Simulation summary

According to DFT-HSE06, Al3Ga4P4As3 (Imm2) has a CBM effective mass of 0.37 m_0.

At the evGW0@r²SCAN level, MgCa5Te5S (Cm) shows a theoretical direct band gap of 3.619 eV.

According to PET-MAD-S 1.6 (machine-learned potential), Al3GaBP5 (R3m) has a V/N of 18.7 Å³ per atom.

At the DFT (LDA) level, CuAgSrBaO4 (Pmmm) (under +1.2% shear between [100] and [001]) shows a density of states within about 0.2 eV of the Fermi energy of 0.214 states/eV per atom.

At the PET-OMAD-S (machine-learned potential) level, orthorhombic SnTi3 (at p = 12 GPa) (remark: doubtful: it relaxed to a cell whose proportions differ from the given one's by over 8%) shows a V/N of 15.9 Å³ per atom.

At the PET-OMat-S (machine-learned potential) level, Heusler AlCo2Nb (at p = 4 GPa) shows a V/N of 13.0 Å³ per atom.

At the r²SCAN+SOC level, FeCo2B2 (P4/mbm) shows a magnetic moment per atom of 0.97 μB/atom.

At the DFT-r2SCAN level, Y5AgSe8 (I-4) (+2.25% shear strain between [001] and [100]) shows a theoretical direct band gap of 2.100 eV.